DFT results

With LDA on r²SCAN+rVV10 geometries, we obtain for a shorted capacitor of polar (Pca21) Hf0.5Zr0.5O2 (111) between Ru(0001) electrodes (6 cation planes thick, ordered alloy, hcp Ru strained to fit the film, abrupt single-domain model, polarization counted from cubic fluorite, with 1 O added for each outermost cation at its top interface, polarized toward the top interface) (remark: not checked against measurements) an n-type Schottky barrier shift at the top interface with respect to the stoichiometric case of 0.54 eV.
With r²SCAN+rVV10, we obtain for the Al(111)/wz-Al<sub>0.67</sub>Sc<sub>0.33</sub>N(0001)/Al(111) heterostructure under short-circuit conditions (8 cation planes thick, ordered alloy with zigzag chains of the rarer cation, fcc Al strained to fit the film, abrupt single-domain model, with 1/3 H added for each outermost cation at its top interface, polarized toward the top interface) (remark: not checked against measurements; an electrode reconstructed; an electrode reconstructed in the reference capacitor) an n-type Schottky barrier shift at the top interface with respect to the stoichiometric case of -0.23 eV.
With r²SCAN+rVV10, we obtain for a short-circuited W(110)/Hf<sub>0.5</sub>Zr<sub>0.5</sub>O<sub>2</sub>(001)/W(110) capacitor with a polar Pca2_1 film (8 cation planes thick, ordered alloy, bcc W strained to fit the film, abrupt single-domain model, polarization counted from cubic fluorite, with 1 O removed for each outermost cation at its top interface, polarized away from the top interface) (remark: not checked against measurements) an n-type Schottky barrier shift at the top interface with respect to the stoichiometric case of -0.12 eV.
Calculations on a short-circuited Mo(110)/Hf<sub>0.5</sub>Zr<sub>0.5</sub>O<sub>2</sub>(001)/Mo(110) capacitor with a polar Pca2_1 film (8 cation planes thick, ordered alloy, bcc Mo strained to fit the film, abrupt single-domain model, polarization counted from cubic fluorite, with Ti in place of all the outermost cations at its top interface, polarized away from the top interface) with r²SCAN+rVV10 (remark: not checked against measurements) yield an n-type Schottky barrier shift at the top interface with respect to the stoichiometric case of -0.35 eV.